First-principles data

- Pb3SeO6 (Cmcm): r²SCAN calculated E_gap 2.41 eV
- ordered Hg0.75Zn0.25Te (P-4m2), (001) biaxial strain, ε = +1.2%: Stillinger-Weber (force field) atomic volume 32.6 Å3/atom